{"formula": "Ag₃Ga₂Ni₃", "sg": "Pmmm", "xc": "r2SCAN+rVV10", "E_f [eV per atom]": -0.01}